Simulation summary

amorphous In-Ga-Zn-O (In:Ga:Zn = 2:2:1), In atom (bonded to 5 O at 2.06 to 2.23 Å), sample 4, generated by quenching, no defect introduced | HSE06 on r2SCAN geometries (remark: such values missed their lab check, which had only other elements; a learned potential made the glass; the sign means little, as η is near 1) | ¹¹⁵In nuclear quadrupole coupling constant (C_Q) -162 MHz
amorphous In-Zn oxide (In:Zn = 1:2), In atom (neighbours O at 2.03, 2.15, 2.23 and 2.23 Å; H at 1.79 Å; nearest metal Zn at 2.87 Å; 1.79 Å from the defect) at an O vacancy holding one H (charge -1; as H on metal; the missing O was bonded to 4 In; nearest metals In at 1.9 Å, In at 2.2 Å, In at 2.3 Å, In at 2.7 Å and Zn at 2.9 Å) | r2SCAN (remark: such values missed their lab check, which had only other elements; a learned potential made the glass; it may ionize in a larger cell; metals trap two of the electrons, and in HSE06 such forms are almost never as stable as charge +1) | ¹¹⁵In nuclear quadrupole coupling constant (C_Q) -321 MHz | EFG asymmetry parameter η 0.74
amorphous In-Ga-Zn-O (In:Ga:Zn = 1:3:6), In atom (bonded to 6 O at 2.08 to 2.28 Å), sample 2, generated by quenching, no defect introduced | HSE06 on r2SCAN geometries (remark: such values missed their lab check, which had only other elements; a learned potential made the glass) | ¹¹⁵In nuclear quadrupole coupling constant (C_Q) 121 MHz
amorphous In-Ga-Zn-O (In:Ga:Zn = 3:1:2), In atom (neighbours O at 2.07, 2.08, 2.16, 2.41 and 2.61 Å; H at 1.92 Å; nearest metal Zn at 3.24 Å; 1.92 Å from the defect) at an O vacancy holding one H (charge +1; as H on metal; the missing O was bonded to 3 In; nearest metals In at 2.0 Å, In at 2.0 Å, In at 2.2 Å, Ga at 3.5 Å and Zn at 3.7 Å) | HSE06 on r2SCAN geometries (remark: such values missed their lab check, which had only other elements; a learned potential made the glass; the sign means little, as η is near 1) | ¹¹⁵In nuclear quadrupole coupling constant (C_Q) -145 MHz | EFG asymmetry parameter η 0.87
amorphous In-Ga-Zn oxide (In:Ga:Zn = 10:1:1), In atom (bonded to 5 O at 2.02 to 2.26 Å), defect-free, quenched sample 4 | LAK on r2SCAN geometries (remark: such values missed their lab check, which had only other elements; a learned potential made the glass) | ¹¹⁵In nuclear quadrupole coupling constant (C_Q) -368 MHz
amorphous In-Ga-Zn-O (In:Ga:Zn = 3:2:1), In atom (bonded to 5 O and 1 H; to 6 O without the defect; 1.95 Å from the defect) at interstitial H (charge -1; as H on metal; nearest metals Ga at 1.8 Å, In at 2.0 Å, Zn at 2.4 Å, In at 2.5 Å and Ga at 2.8 Å) | HSE06 on r2SCAN geometries (remark: such values missed their lab check, which had only other elements; a learned potential made the glass; usually not the lowest form at this charge; includes a lasting rearrangement of the glass; the sign means little, as η is near 1) | ¹¹⁵In nuclear quadrupole coupling constant (C_Q) 213 MHz
amorphous oxide of In and Zn in the atomic ratio 2:1, In atom (bonded to 5 O; 3.34 Å from the defect) at an O vacancy (charge +2; the missing O was bonded to 1 In and 3 Zn; nearest metals Zn at 2.0 Å, Zn at 2.0 Å, Zn at 2.3 Å, In at 2.7 Å and In at 3.3 Å) | r2SCAN (remark: such values missed their lab check, which had only other elements; a learned potential made the glass) | ¹¹⁵In nuclear quadrupole coupling constant (C_Q) 195 MHz | EFG asymmetry parameter η 0.65
low-density amorphous InGaZnO$_4$ (4.75 g/cm³), In atom (bonded to 4 O at 2.02 to 2.10 Å), sample 4, generated by quenching, no defect introduced | r2SCAN with semicore states (remark: such values missed their lab check, which had only other elements; a learned potential made the glass) | ¹¹⁵In nuclear quadrupole coupling constant (C_Q) 383 MHz
amorphous In-Ga-Zn-O (In:Ga:Zn = 5:1:3), In atom (bonded to 5 O at 2.11 to 2.29 Å), sample 4, generated by quenching, no defect introduced | r2SCAN (remark: such values missed their lab check, which had only other elements; a learned potential made the glass) | ¹¹⁵In nuclear quadrupole coupling constant (C_Q) -172 MHz | EFG asymmetry parameter η 0.60
amorphous In-Ga oxide (In:Ga = 3:1), In atom (bonded to 6 O at 2.06 to 2.25 Å), defect-free, quenched sample 1 | r2SCAN with semicore states (remark: such values missed their lab check, which had only other elements; a learned potential made the glass; the sign means little, as η is near 1) | ¹¹⁵In nuclear quadrupole coupling constant (C_Q) -175 MHz
non-crystalline In$_2$O$_3$, In atom (neighbours O at 2.07, 2.10, 2.18, 2.20, 2.35 and 2.49 Å; nearest metal In at 2.94 Å; 3.03 Å from the defect) at interstitial H (charge +1; as a hydroxyl; nearest metals In at 2.6 Å, In at 2.6 Å, In at 2.9 Å, In at 3.0 Å and In at 3.2 Å) | HSE06 on r2SCAN geometries (remark: such values missed their lab check, which had only other elements; a learned potential made the glass) | ¹¹⁵In nuclear quadrupole coupling constant (C_Q) -290 MHz | EFG asymmetry parameter η 0.54
amorphous In-Ga-Zn oxide (In:Ga:Zn = 4:2:3), In atom (bonded to 6 O; 3.86 Å from the defect) at an O vacancy holding one H (charge +1; as H on metal; the missing O was bonded to 1 In, 1 Ga and 2 Zn; nearest metals Zn at 1.8 Å, Zn at 2.1 Å, In at 2.5 Å, Ga at 2.9 Å and Zn at 3.4 Å) | r2SCAN (remark: such values missed their lab check, which had only other elements; a learned potential made the glass) | ¹¹⁵In nuclear quadrupole coupling constant (C_Q) -189 MHz | EFG asymmetry parameter η 0.49
amorphous In-Ga-Zn-O (In:Ga:Zn = 2:1:1), In atom (bonded to 5 O; 3.55 Å from the defect) at an O vacancy holding one H (charge -1; as H on metal; the missing O was bonded to 3 In and 1 Zn; nearest metals Ga at 1.6 Å, In at 1.7 Å, In at 2.4 Å, Zn at 3.0 Å and In at 3.6 Å) | HSE06 on r2SCAN geometries (remark: such values missed their lab check, which had only other elements; a learned potential made the glass; metals trap two of the electrons, and in HSE06 such forms are almost never as stable as charge +1) | ¹¹⁵In nuclear quadrupole coupling constant (C_Q) -143 MHz
amorphous oxide of In and Zn in the atomic ratio 5:1, In atom (bonded to 6 O at 2.09 to 2.37 Å), sample 2, generated by quenching, no defect introduced | HSE06 on r2SCAN geometries (remark: such values missed their lab check, which had only other elements; a learned potential made the glass) | ¹¹⁵In nuclear quadrupole coupling constant (C_Q) -240 MHz
amorphous oxide of In and Zn in the atomic ratio 1:3, In atom (bonded to 6 O; 3.74 Å from the defect) at an O vacancy holding one H (charge -1; as H on metal; the missing O was bonded to 1 In and 3 Zn; nearest metals In at 1.4 Å, Zn at 1.8 Å, Zn at 2.1 Å, Zn at 2.7 Å and Zn at 3.3 Å) | LAK on r2SCAN geometries (remark: such values missed their lab check, which had only other elements; a learned potential made the glass; it may ionize in a larger cell; metals trap two of the electrons, and in HSE06 such forms are almost never as stable as charge +1) | ¹¹⁵In nuclear quadrupole coupling constant (C_Q) 69 MHz
amorphous In-Ga-Zn-O (In:Ga:Zn = 4:1:1), In atom (bonded to 6 O at 2.09 to 2.27 Å), sample 3, generated by quenching, no defect introduced | r2SCAN with semicore states (remark: such values missed their lab check, which had only other elements; a learned potential made the glass) | ¹¹⁵In nuclear quadrupole coupling constant (C_Q) 189 MHz